{"compound": "SiH3Cl adsorbed on Ni/Si-terminated NiSi(111) precovered with 1.7 CH2CHCH2 per nm²", "system": "1.16 nm² cell", "method": "rev-vdW-DF2", "q_ads (Bader) [e]": -0.14, "change in work function due to adsorption [eV]": 0.38, "highest harmonic vibrational frequency of the adsorbate [1/cm]": 2117}